At the ωB97M(2)//PBE0-D3(BJ) level, the gas-phase reaction IrCp(chd) → IrCp + chd (chd: 1,3-cyclohexadiene) (remark: not checked against measurements) shows a BDE at 298 K of 499.6 kJ mol⁻¹. At the r2SCAN+rVV10 level, zb-AlN:Zn,V with Zn on 4.17% and V on 2.08% of cation sites (stress-free, one quasi-random Al45Zn2VN48 cell) shows an effective coordination number of nitrogen of 3.9 and a mean bond length at N sites of 1.891 Å. At the one-shot HSE06 on r2SCAN+rVV10 orbitals and geometries level, a free-standing ZrO2 slab (parent phase: polar orthorhombic Pca21, orientation: (011), cation layers: 8) (polar axis c, with 1 × (O replaced by NH) on each face per 38 Å² cell, faces named by its polarization as cut) (remark: not checked against measurements; the film left that phase as it relaxed, and what it became depends on the search; rough, as the bare film leaves this phase) shows an energy per O-to-NH exchange on the clean film by reaction with NH3 and loss of H2O (products minus reactants) of 1.171 eV. According to r2SCAN+rVV10//rev-vdW-DF2, SiI2N(C(CH3)(NCH3))(CH3) adsorbed on Ru/Si-terminated CsCl-type RuSi(110) (remark: the same calculation in rev-vdW-DF2 missed its lab check) has a formation energy relative to CH4(g), NH3(g), SiH4(g), HI(g) and H2(g) of 0.49 eV. At the HSE06 on r2SCAN geometries level, an O atom (bonded to 2 Ga and 1 Zn at 1.83 to 2.15 Å) in amorphous InGaZnO4 (defect-free, quenched sample 2) (remark: such values missed their lab check; a learned potential made the glass; the sign means little, as η is near 1) shows a nuclear quadrupole coupling constant C_Q of ¹⁷O of 4.31 MHz. At the r2SCAN-D4//ωB97X-D3(BJ) level, the gas-phase ion-pair formation e⁻ + MoCp2H2 → MoCp2H⁺ + H⁻ + e⁻ (remark: not checked against measurements) shows a minimum energy thermochemically required for the reaction at 0 K of 8.10 eV. According to CCSD(T)//ωB97X-D3(BJ), the gas-phase dissociative ionization e⁻ + IrO2Br2 → IrO2Br⁺ + Br + 2 e⁻ (remark: not checked against measurements; some of this molecule's thresholds have a large triples correction) has a minimum energy thermochemically required for the reaction at 0 K of 10.84 eV. According to LC-ωPBE-D3(BJ)/SMD//B3LYP-D4, the transformation of H3PO4 + InCl2(AsH2)(H2O) into P(O)(OH)2(OInCl2(H2O)) + AsH3 with H2O as the solvent (undissociated molecules at 1 mol/L in pure water, no explicit solvent) (remark: checked against only a few measurements) has a change in Gibbs energy on reaction at 25 °C of 1.4 kJ mol⁻¹.